Crystal  Space group  Theory  Calculated band gap on the k-point mesh, which may exceed the true gap (0 if below 0.1 eV) [eV]
orthorhombic AuO<sub>2</sub>V  Ama2, orthorhombic  r2SCAN  0.00
orthorhombic BTiV  Pnma, orthorhombic  PBE  0.00
cubic F<sub>6</sub>GdRb<sub>3</sub>  Fm-3m, cubic  PBE+U  5.47
orthorhombic CoGe<sub>4</sub>Zr<sub>2</sub>  Cmcm, orthorhombic  PBE  0.00
cubic CaCo<sub>3</sub>Mn<sub>4</sub>O<sub>12</sub>  Im-3, cubic  r2SCAN  0.00
Sr3ZnV2O9  P-3m1  PBE+U  1.52
La5Os3FeO16  P-1  r2SCAN  0.00
monoclinic Co<sub>2</sub>MoO<sub>8</sub>V  C2/m, monoclinic  PBE+U  0.94
cubic Co<sub>3</sub>Hf<sub>3</sub>Sb<sub>4</sub>  I-43d, cubic  PBE  0.00
hexagonal CrLi<sub>6</sub>Na<sub>2</sub>O<sub>6</sub>  P6<sub>3</sub>cm, hexagonal  PBE+U  2.44
orthorhombic Ba<sub>3</sub>MnNbO<sub>7</sub>  Aea2, orthorhombic  PBE+U  0.00
CsFe2P6O18  Cm  PBE+U  0.00
orthorhombic CoLi<sub>3</sub>O<sub>4</sub>Rb<sub>2</sub>  Ibam, orthorhombic  r2SCAN  0.72
orthorhombic CrKNa<sub>4</sub>O<sub>4</sub>  Pmn2<sub>1</sub>, orthorhombic  r2SCAN  0.60
rhombohedral Mn<sub>8</sub>NaO<sub>13</sub>  R-3, rhombohedral  r2SCAN  0.00
orthorhombic manganese tetraborate (MnB<sub>4</sub>O<sub>7</sub>)  Pmn2<sub>1</sub>, orthorhombic  PBE+U  3.96